compound & space group & system & theory & remark & result & experiment \\
\hline
LaBa2SbO6 & R-3 & - & PBE & - & E_f -2.59 eV atom⁻¹ & - \\
SnSi5C6 & P3m1 & - & GFN1-xTB (tight binding) & - & average volume per atom 11.6 Å³/atom & - \\
Ca2TiSnO6 (calcium titanium tin oxide) & P4/mmm & - & rigid-ion Morse (force field) & without LO-TO splitting & highest phonon wavenumber at q = 0 (without LO–TO splitting) 861 cm^-1 & - \\
Pt3PdGe2Si2 & Pm & - & SevenNet-0 (machine-learned potential) & - & lowest zone-centre optic mode frequency (negative when imaginary) -30.27 cm^-1 & - \\
ordered Sn0.5Si0.5O2 & P21 & - & PBE & doubtful & E_f -1.98 eV atom⁻¹ & - \\
wurtzite aluminium antimonide & P63mc & -1.2% biaxial strain in the (11-20) plane & MACE-MPA-0 (machine-learned potential) & - & elastic strain energy 2.447 meV/atom; average in-plane stress (tensile positive) -1.094 GPa & - \\
TiWN2 (titanium tungsten nitride) & R-3m & at 4.5 GPa & PBE & - & cell length a 2.993 angstrom; c 15.12 angstrom; ρ_calc 11.03 g/cc; average nearest-neighbor distance 2.122 angstrom; shortest N–neighbor distance in the first coordination shell 2.105 angstrom; first-shell N bond distance (max.) 2.174 angstrom & - \\
ordered Mg0.5Zn0.5O & R-3m & - & rigid-ion Morse (force field) & - & relative energy vs. the C2/m polymorph -0.61 meV/atom & - \\
SnPbSSe & R3m & - & PBEsol & - & CBM effective mass 0.39 m_e & - \\
half-Heusler niobium iron antimonide & - & - & PBEsol & without LO-TO splitting & highest phonon wavenumber at q = 0 (without LO–TO splitting) 270 cm^-1 & - \\
Hf3TiSe8 & - & sheet, -0.5% uniaxial strain in its plane, at right angles to a shortest lattice vector & HSE06 & - & ionization potential 5.92 eV & - \\
Ag3BO3 (silver(I) orthoborate) & R-3c & +1.5% biaxial strain in the (0001) plane, other dimensions held & PBE & - & CBM effective mass 0.55 m_e & - \\
HfS3 (hafnium trisulphide) & P21/m & +4.5% biaxial strain in the (001) plane & PBE+D3(BJ) & - & CBM effective mass 0.64 m_e & - \\
tetragonal lanthanum orthovanadate & - & +2% biaxial strain in the (100) plane, other dimensions held & PBE & - & elastic strain energy 10.14 meV/atom; average in-plane stress (tensile positive) 5.164 GPa & - \\
cubic tungstic oxide & - & - & LDA & - & theoretical VBM–CBM gap 0.51 eV & WO3 (P21/c): band gap 2.8 eV (n-type) \\
W4Mn & R-3m & at 4.5 GPa & PBE & - & average DOS within approximately ±0.2 eV of the Fermi level 1.089 states/eV per atom & - \\